Simulation summary

the gas-phase protolysis Mo(OH)Cl4 + H2O → Mo(OH)2Cl3 + HCl by PW6B95-D3(BJ)//ωB97X-D3(BJ) (remark: the same calculation in ωB97M-V missed its lab check on transition metals' reaction enthalpies) => reaction enthalpy at 298 K 0.9 kJ/mol
hydroxylated monoclinic HfO2(-111), with 2.3 terminal OH and 2.3 bridging OH per nm², band of the antisymmetric Al-C stretch of CH2 bonded to Al and C (mixed with the bend of OH bonded to Al and Hf; one mode per cell) at the reacting site after the step O-H* + AlEt3 → O-AlEt2* + C2H6, 1.3 nm² cell by DFT (PBEsol) (remark: not checked against measurements; the product may have lower forms; rough, from few k-points) => infrared intensity (per cell, summed over both in-plane directions) 320 km/mol
4H-SiC in P63mc, La on C's site, 4H polytype, hexagonal (h) C site, charge +3, La relaxed off the site, no free-carrier scattering, 1e20 defects/cm³, averaged over directions by r2SCAN + T-matrix and Boltzmann transport (remark: this method missed its lab check on dopants that give free carriers; the defect's scattering is probably a little low) => lattice thermal conductivity at 300 K (with only the defect's force-constant change) 154 W/(m K)
addition MoOCl3(g) + BCl3(g) → Mo(BCl2O)Cl4(g) by transition-state theory with Eckart tunneling on CCSD(T)//ωB97X-D3(BJ) (remark: not checked against measurements; may be far slower at low pressure; its basis overbinds saddles with such heavy atoms, so the barrier is probably too low) => log10 of the rate constant in cm³ molecule⁻¹ s⁻¹ (100 °C, high-pressure limit) -16.6, log10 of the rate constant in cm³ molecule⁻¹ s⁻¹ (200 °C, high-pressure limit) -16.4, log10 of the rate constant in cm³ molecule⁻¹ s⁻¹ (300 °C, high-pressure limit) -16.2, log10 of the rate constant in cm³ molecule⁻¹ s⁻¹ (400 °C, high-pressure limit) -16.1
gaseous AlH2(OMe), name: dihydrido(methoxo)aluminium by binary-encounter-Bethe (BEB) theory on G0W0 levels//ωB97X-D3(BJ) (remark: not checked against measurements) => electron-impact ionization rate coefficient (Maxwellian electrons, kT = 2 eV) 1.6e-16 m³/s, electron-impact ionization rate coefficient (Maxwellian electrons, kT = 3 eV) 1.5e-15 m³/s, electron-impact ionization rate coefficient (Maxwellian electrons, kT = 5 eV) 1.1e-14 m³/s, electron-impact ionization rate coefficient (Maxwellian electrons, kT = 10 eV) 5.8e-14 m³/s
bismuth cluster containing 5 atoms, supported on platinum(111), most stable isomer lying flat on the surface by r2SCAN+rVV10 => shortest Bi-Bi distance within the cluster 3.39 Å, shortest distance to a surface Pt atom 2.63 Å, net Bader charge on the cluster 2.86 e, net Hirshfeld spin moment on the cluster 0.0 μB, adhesion energy against the free cluster frozen in this shape (positive if bound) 16.81 eV
amorphous oxide of In and Ga in the atomic ratio 1:5, O atom (neighbours Ga at 1.86 Å (which has 5 O), Ga at 1.89 Å (5 O), In at 2.11 Å (6 O)), defect-free, melt-quenched sample 4 by r2SCAN ΔSCF (remark: not checked against measurements; a learned potential made the glass) => core-level O 1s binding-energy shift (relative to its element's mean in the defect-free film) -0.55 eV
RhSi in No. 62, vacancy-mediated Mn diffusion, Rh-site species + V_Rh pair, cell setting with b < a < c by PBEsol on r2SCAN geometries (remark: the same calculation in r2SCAN missed its lab check; an upper bound) => activation energy of diffusion at a fixed vacancy concentration 2.71 eV
amorphous In-Zn oxide (In:Zn = 5:1), In atom (bonded to 5 O and 1 H; to 5 O without the defect; 2.27 Å from the defect) at interstitial H (charge -1; as H on metal; nearest metals In at 1.8 Å, In at 2.3 Å, In at 2.5 Å, In at 3.1 Å and In at 3.1 Å) by DFT (r2SCAN) (remark: not checked against measurements; a learned potential made the glass; usually not the lowest form at this charge; includes a lasting rearrangement of the glass; without the cell's charged background, about 0.2 eV higher per unit of positive charge; with the core hole its sign may differ) => initial-state In 1s binding-energy shift (relative to its element's mean in the defect-free film) 0.24 eV, initial-state In 1s binding-energy shift (relative to the same atom without the defect) 0.03 eV
clean silver (111) surface, ordered monolayer of the carboxylic acid C8H8O2 (R-COOH → RCOO* + ½ H2, R = benzyl) by rev-vdW-DF2 (remark: this kind of calculation missed its lab check) => packing density with the lowest energy per molecule (out of 3.47, 3.97 and 4.63) 3.47 molecules/nm²
amorphous oxide of Ga and Zn in the atomic ratio 1:2, Zn atom (bonded to 4 O; 2.87 Å from the defect) at interstitial H (charge -1; as H on metal; nearest metals Ga at 1.7 Å, Zn at 1.7 Å, Ga at 2.6 Å, Zn at 2.9 Å and Zn at 3.3 Å) by HSE06 on r2SCAN geometries (remark: such values missed their lab check; a learned potential made the glass; usually not the lowest form at this charge) => quadrupole coupling C_Q of ⁶⁷Zn -13.5 MHz
amorphous In-Ga-Zn oxide (In:Ga:Zn = 3:2:1), O atom (bonded to 1 In, 1 Ga and 1 Zn; 3.50 Å from the defect) at an O vacancy (charge +2; the missing O was bonded to 1 In and 2 Ga; nearest metals Ga at 1.9 Å, Ga at 2.1 Å, In at 2.1 Å, In at 3.3 Å and Ga at 3.5 Å) by DFT (r2SCAN) (remark: such values missed their lab check; a learned potential made the glass; includes a lasting rearrangement of the glass) => quadrupole coupling C_Q of ¹⁷O 4.32 MHz, field-gradient asymmetry η 0.48
Si(100)-(2×1), with one Cl on each dimer atom, recoil ejection of SiCl from the surface, kick 50° from the outward normal at a random open azimuth to the group SiCl as a whole, which has 3 Si-Si bonds to the surface and whose Si lies 1.94 Å below the highest atom, 1.18 nm² cell at 0 K by DFT (r2SCAN) (remark: this method missed its lab check on differences between elements' cohesive energies) => frozen-atom removal energy (to take neutral SiCl far away with every atom frozen) 6.23 eV
gas-phase formation of SiCl3OCH2CH3 and H2 from SiHCl3 and CH3CH2OH by protonolysis by CCSD(T)//ωB97X-D3(BJ) => reaction enthalpy at 298 K -108.3 kJ/mol
CH3CH2OH* → CH3CH2O* + H* on Mo(110) precovered with 10.7 O/nm², 1.12 nm² of surface per periodic cell by optB88-vdW//rev-vdW-DF2 (remark: the same calculation in rev-vdW-DF2 missed its lab check on clean surfaces' barriers; the layer has a lower arrangement that the search missed) => activation barrier from the adsorbed reactant 0.74 eV, energy of the transition state less that on the clean surface, both relative to the gas 0.19 eV
V_O near the orthorhombic Hf0.5Zr0.5O2(100)/amorphous Al2O3 interface, site with 2 Al, 1 Hf and 1 Zr neighbors in amorphous Al2O3, 0.1 Å away from interface 2 by HISS (remark: one site in one model; a metastable level in HSE06; the same calculation in HSE06 missed its lab check) => transition level above valence band of orthorhombic Hf0.5Zr0.5O2 (+1/0) 4.79 eV
SiHCl3* → SiCl3* + H* on Si-terminated NbSi2(10-12) with 13.7 Si/nm² preadsorbed, 1.53 nm² of surface per periodic cell by harmonic transition-state theory on optB88-vdW//rev-vdW-DF2 (remark: the same calculation in rev-vdW-DF2 missed its lab check on clean surfaces' barriers; the layer has a lower arrangement that the search missed; the surface itself rearranges; may be too fast, as any rise to the separated fragments isn't counted) => log10 of the forward rate constant in s⁻¹ (200 °C) 5.8, log10 of the forward rate constant in s⁻¹ (300 °C) 6.9, log10 of the forward rate constant in s⁻¹ (400 °C) 7.7, log10 of the reaction probability per collision from the gas (300 °C) -4.1
the aqueous conversion of [Ca(HSO4)(H2O)7]⁺ (square antiprismatic, singlet, ligand bound by 1 sulfuryl O, protonated at sulfuryl O) to [Ca(HSO4)(H2O)5]⁺ (pentagonal bipyramidal, singlet, ligand bound by 2 sulfuryl O, protonated at sulfuryl O), balanced by liquid water; ligand, in any protonation state: sulfate by r2SCAN-D4/SMD//B3LYP-D4 with no outer waters (remark: not checked against measurements) => standard Gibbs energy change at 25 °C 7.2 kJ/mol
ZrCp(NMe2)3 adsorbed on hydroxylated wurtzite ZnO(0001), with 5.6 bridging OH per nm², associative (non-dissociative) adsorption at 0.92 nm⁻² by r2SCAN+rVV10 (remark: not checked against measurements; partly dissociated, with a bond stretched by over 18%; the slab has an unscreened polarization field; a bond of the surface opens) => adsorption energy (negative if bound) -2.39 eV
extra Ni atom in organosilicate glass (SiCOH), CH2 bridge fraction 25%, +2 charge state, Fermi level at the middle of the gap, averaged over supercells using the most stable site in each by DD-PBE0 on r2SCAN geometries (remark: not checked against measurements; the glass is a bond-switching model) => solution energy (against a free Ni atom) 0.28 eV
polar orthorhombic (space group No. 29) Hf0.5Zr0.5O2 with Sr on 3.12% of cation sites, compensating V_O on 1.56% and uncompensated V_O on 1.56% of O sites, zero stress, single Zr16Hf15SrO62 SQS, homogeneous polarization switching via Pbcm, O ions crossing the cation planes by r2SCAN+rVV10 => volume per cation site (at the transition state) 32.91 Å³, calculated band gap (at the transition state) 1.5 eV
amorphous In-Ga-Zn oxide (In:Ga:Zn = 4:1:1), O atom (bonded to 4 In at 2.16 to 2.24 Å), defect-free, quenched sample 7 by r2SCAN with semicore states (remark: such values missed their lab check; a learned potential made the glass; the sign means little, as η is near 1) => quadrupole coupling C_Q of ¹⁷O 1.59 MHz
anatase TiO2, Co atom occupying a Ti lattice site (CoTi), μ_tot(q = +2) = 3 μB, μ_tot(q = +1) = 2 μB, q = +1 in a metastable atomic configuration by DD-r2SCAN (remark: the same atoms are lower as another defect; the spin is unsure; the carrier changes its orbital on the way; the host also self-traps holes; from an extrapolated curve; such barriers missed their lab check, and real ones can be far lower) => classical capture barrier from the configuration-coordinate curves (hole capture at charge +1) 0.04 eV
splitting of surface-bound SiCl4 into surface-bound SiCl3 and Cl on the Co/Si-terminated (100) face of CoSi already carrying 3.4 CO adsorbates per square nanometer, 1.17 nm² of surface per periodic cell by optB88-vdW//rev-vdW-DF2 (remark: the same calculation in rev-vdW-DF2 missed its lab check on clean surfaces' barriers; any barrier to entering the layer is left out; DFT didn't follow the whole path) => energy of the transition state relative to the gas-phase reactant -0.42 eV
α-Al2O3, complex formed by a Ca atom occupying an Al lattice site and an O vacancy (CaAl–VO), in the q = -1 charge state by DFT (r2SCAN) (remark: the vacancy's electrons may be shared out unevenly) => Bader charge of O (one atom 2.8 Å from the defect's centre) -1.69 e, Bader charge of O (one atom 2.9 Å from the defect's centre) -1.68 e, Bader charge of O (mean over 2 atoms 3.1 Å from the defect's centre) -1.67 e, Bader charge of O (mean over 2 atoms 3.3 Å from the defect's centre) -1.71 e, Bader charge of Al (one atom 3.3 Å from the defect's centre) 2.51 e, Bader charge of O (one atom 4.9 Å from the defect's centre) -1.67 e
β-Si3N4(0001) (NH2: 6.0 nm⁻², NH: 6.0 nm⁻²), band of the symmetric N-H stretch of weakly hydrogen-bonded NH2 bonded to Hf and Si (one mode per cell) at the reacting site before the step N-Hf(NH2)(NEtMe)2* + NH3 → N-Hf(NH2)2(NEtMe)* + HNEtMe (earlier: Hf(NEtMe)4 binds at N-H and loses NEtMe as HNEtMe, then NH3 replaces the grafted group's NEtMe with NH2, releasing HNEtMe), cell covering 1.5 square nanometres by DFT (PBEsol) (remark: such values missed their lab check in r2SCAN+rVV10) => harmonic wavenumber 3362 cm-1
F on O's site in amorphous In-Ga-Zn oxide (In:Ga:Zn = 2:1:3) by HISS (remark: a learned potential made the glass; not checked against measurements; a lower hop is often missed; one hop doesn't show how mobile it is) => standard deviation over sites of the lowest single-hop barrier (charge +1, F moves to another place) 0.82 eV
bilayer of a-HfO2 on top of a-In3GaZn2O8, O atom (bonded to 1 H at 0.99 Å, 1 Zn at 2.13 Å, 1 Hf at 2.20 Å and 1 In at 2.37 Å; bonded to the added H; 0.6 Å into the amorphous In3GaZn2O8 from the interface) at an O vacancy with added H (charge +3; 1.1 Å into the amorphous In3GaZn2O8 from the interface) in a stack by r2SCAN ΔSCF on HSE06 geometries (remark: atoms' shifts narrowly missed their lab check; one small model of the interface; includes a wider rearrangement of the stack; atoms move off their sites; the passivant doesn't stay bonded at the defect) => core-level O 1s binding-energy shift (relative to the mean line inside the amorphous In3GaZn2O8 without the defect) 1.95 eV
amorphous oxide of Ga and Zn in the atomic ratio 5:1, Ga atom (bonded to 4 O; 3.03 Å from the defect) at interstitial H (charge +1; as a hydroxyl; nearest metals Ga at 2.4 Å, Ga at 2.5 Å, Ga at 2.9 Å, Ga at 3.0 Å and Ga at 3.0 Å) by DFT (r2SCAN) (remark: such values missed their lab check; a learned potential made the glass) => quadrupole coupling C_Q of ⁷¹Ga -24.9 MHz, field-gradient asymmetry η 0.82
Ir(CH2CHCH2)3* → Ir(CH2CHCH2)2(CH2CCH2)* + H* on Ir(111) precovered with 7.4 O/nm², 1.61 nm² of surface per periodic cell by harmonic transition-state theory on optB88-vdW//rev-vdW-DF2 (remark: the same calculation in rev-vdW-DF2 missed its lab check on clean surfaces' barriers; the barrier may be far too high, as the path may not begin at the reactant's lowest pose; any barrier to entering the layer is left out; may be too fast, as any rise to the separated fragments isn't counted) => log10 of the reaction probability per collision from the gas (300 °C, if the layer doesn't block it) 0.0
W at the Σ3 (112)[1-10] symmetric tilt grain boundary in fcc Cu, one solute atom per 0.63 nm² by DFT (r2SCAN) (remark: not checked against measurements) => free-surface segregation energy from a substitutional site in bulk Cu (negative if bound) (solute left where the cleavage finds it) 0.61 eV
unsupported (0001) film of hexagonal (P-3m1) La2O3, 4 cation layers thick, 2×2 slab with NH3 adsorbed on both sides, 1 per 53 Å² on each, indexed to a 3.9 × 3.9 × 6.1 Å cell by LDA on r2SCAN+rVV10 geometries (remark: not checked against measurements) => surface energy (mean of both faces, relative to the crystal and free NH3 at 0 K) 0.7 J/m², energy relative to the bulk hexagonal (P-3m1) phase and free NH3 at 0 K 310.0 meV per cation, energy change from the bare film (per NH3 taken up, negative if favorable) -0.743 eV